DFT results

r2SCAN run on (001) Ag₃Te₂ surface in P4̄2₁m, 15.4 Å thin film finished: mean distance to the closest neighbouring atom = 2.809 Å, z_max − z_min of the slab's atomic positions = 13.41 Å, minimum interatomic distance = 2.745 Å
PBEsol run on Ca₂PdZn₃Al₄ in P4̄m2, neutral aluminum monovacancy (VAl) (site 1 of 3), 30 atoms per supercell, pure elements as reference finished: ΔEf = 1.75 eV
WC run on GaSF, neutral Ga vacancy in a sheet, 48-atom cell (remark: doubtful) finished: calculated largest energy gap near the Fermi level = 1.731 eV
LDA run on ordered In₀.₅Ga₀.₅P in R3̄m, mercury incorporated on the indium sublattice (HgIn), substituted fraction x = 1/8 (remark: doubtful: the moment doesn't fit the electron count, so bands are partly filled on this k-mesh) finished: total magnetization of the cell = 0.553 μ_B, largest single-site spin moment (m_max) = 0.043 μ_B
PBEsol run on MgScSe₂ in R3m, chlorine incorporated on the selenium sublattice (ClSe) (site 1 of 2), substituted fraction x = 1/14 finished: substitutional energy = 0.42 eV
MACE-MPA-0 (machine-learned potential) run on Li₂MgZrSe₄ in P2/m finished: Voigt–Reuss–Hill shear modulus = 26.60 GPa, modulus of elasticity (Hill average) = 66.47 GPa, maximum zone-centre phonon frequency ω_max of the modelled cell = 296.1 cm^-1, Hill-averaged Poisson ratio = 0.249, longitudinal acoustic velocity (polycrystalline average) = 4.249 km/s, polycrystalline shear wave velocity = 2.456 km/s
r2SCAN run on ordered Sc₂Ni₃Si₀.₅Ge₀.₅ in P3̄m1 finished: mean atomic volume = 13.9 Å³/atom
PBEsol run on TlHgInBr₆ in P312 finished: formation energy from the elements = -0.83 eV atom⁻¹
MVS run on ZrSnSe₄, gallium incorporated on the tin sublattice (GaSn) in a sheet, 16.7% Ga doping finished: electron work function = 6.67 eV
MS-B86bl run on RbFeS₂ in C2/m, tellurium incorporated on the sulfur sublattice (TeS) (2-fold site), substituted fraction x = 1/20 finished: total magnetization of the cell = 0.000 μ_B, largest single-site spin moment (m_max) = 2.934 μ_B
r2SCAN run on (100) BiMnO₃ surface in Pnma, 11.2 Å thin film finished: mean distance to the closest neighbouring atom = 1.994 Å, z_max − z_min of the slab's atomic positions = 10.41 Å, minimum interatomic distance = 1.829 Å
optB88-vdW run on RbCuC2 in P4/mmm, (110) surface, 9.5 Å film (remark: doubtful: it includes the strain energy of another functional's geometry) finished: E_surf = 0.27 J/m2
HSE06 run on RbGaSbH in P3m1, bismuth incorporated on the antimony sublattice (BiSb), substituted fraction x = 1/9 finished: calculated largest energy gap near the Fermi level = 1.226 eV, calculated E_gap (HOMO-LUMO) = 1.226 eV
r2SCAN run on In5Ga2AsSb6 in Cm, Ge substituting for Ga (next to 1 As and 3 Sb), 1 in 6 (remark: doubtful) finished: substitutional energy = 0.90 eV
HSE12 run on BaGaAlTe₄ in P4/nbm finished: calculated band gap Eg = 1.99 eV
PBEsol run on (110) Ta₅W₄Pt surface in P4/mmm, 6.9 Å thin film finished: electron work function = 4.83 eV